Computed values

* potassium phosphide (space group #191): DFT (LDA) heat of formation -0.22 eV/atom
* MgScCu2Ag2 (space group #44): N12-SX calculated band gap Eg 0.00 eV
* Co2PtPdSi2 (space group #99), +2.25% uniaxial strain along [110]: vdW-DF3-opt1 density of states within about 0.2 eV of the Fermi energy 0.755 states/eV per atom, strain energy 4.055 meV/atom, σ_uniaxial (tensile > 0) 4.737 GPa
* B1 indium nitride: TPSS density of states within about 0.4 eV of the Fermi energy 0.201 states/eV per atom
* FrLuSe2 (space group #166), +1.6% biaxial strain in the (10-10) plane, other dimensions held: DFT-PBEsol lowest optical phonon frequency at Γ (imaginary shown as negative) 40.30 cm-1, ε∞ (isotropic average) 6.150, directionally averaged long-wavelength refractive index 2.480
* ordered Sn0.25Ge1.75Pb (space group #156): DFT-HSE06 heat of formation 0.26 eV/atom
* Li2PtGa (space group #216): DFT-PBEsol density of states within about 0.2 eV of the Fermi energy 0.335 states/eV per atom, mean carrier speed at the Fermi energy 8.760 10⁵ m/s, directionally averaged bare plasma frequency 7.425 eV, ⟨ρλ⟩ (orientational average) 8.540 10⁻¹⁶ Ω m²
* NbVNi2 (space group #74): DFT-PBEsol V/N 12.9 Å3/atom
* TaIrSi (space group #216): BEEF-vdW directionally averaged hole effective mass (harmonic mean) 0.721 m₀, G_VRH 82.50 GPa, aggregate Young's modulus Y (VRH) 218.8 GPa, elastic constant C11 288.2 GPa, elastic constant C12 170.6 GPa
* ScHf2Cu3 (space group #123): TM (remark: doubtful: the cell isn't fully relaxed) heat of formation -0.11 eV/atom
* ordered GaAs0.5Sb0.5 (space group #8), +3% uniaxial strain along [100], other dimensions held: PET-OMat-S (machine-learned potential) lowest optical phonon frequency at Γ (imaginary shown as negative) 47.34 cm-1
* GeSb4Se7 (space group P-3m1): optPBE-vdW heat of formation -0.27 eV/atom
* ordered In0.5Ga0.5N (space group #166): DFT-PBEsol (remark: doubtful) low-frequency dielectric constant 48.4
* Co3Al2 (space group #166): DFT-r2SCAN density of states within about 0.2 eV of the Fermi energy 0.583 states/eV per atom, spin polarisation in the vicinity of the Fermi level -35.30 %, maximum atom-resolved spin moment 1.289 Bohr magnetons
* ordered Sc0.5Al0.5N (space group #156), -2.25% uniaxial strain along [11-20], other dimensions held: DFT-r2SCAN strain energy 5.850 meV/atom, σ_uniaxial (tensile > 0) -6.643 GPa
* CaLa2Ga3 (space group #123): DFT-HSE06 heat of formation -0.55 eV/atom
* RbK2OCl (space group #127): DFT (LDA) heat of formation -1.59 eV/atom
* Rb2TlSbO4 (space group #44), on the lattice of Rb2TlPO4: DFT-r2SCAN lowest optical phonon frequency at Γ (imaginary shown as negative) 14.60 cm-1, ε∞ (isotropic average) 3.692, directionally averaged long-wavelength refractive index 1.921
* L12 PtPd3, -3% biaxial strain in the (001) plane: DFT-r2SCAN (remark: doubtful) mean carrier speed at the Fermi energy 2.699 10⁵ m/s
* Ta2Pd (space group #129), +2.25% shear strain between [001] and [100]: EAM (force field) strain energy 2.276 meV/atom, shear stress component 1.855 GPa
* ordered In0.25Al0.75As (space group #160): DFT-PBEsol (remark: without LO-TO splitting) highest Γ-point phonon frequency 372 cm-1
* LaPd4Zn (space group #65), -1.5% biaxial strain in the (100) plane: SCAN density of states within about 0.2 eV of the Fermi energy 0.337 states/eV per atom
* ordered Ac2Se0.5S1.5Te (space group #8): DFT-PBEsol (remark: doubtful) CBM effective mass 0.45 m₀
* NiCuIn (space group Imma): DFT-r2SCAN volumetric mass density 7.997 g cm⁻³, average nearest-neighbour interatomic distance 2.537 Å, lattice constant a 5.300 Å, unit-cell parameter b 6.498 Å, c-axis lattice parameter 5.717 Å, mean bond length between the Cu site and its 10 nearest neighbours 2.766 Å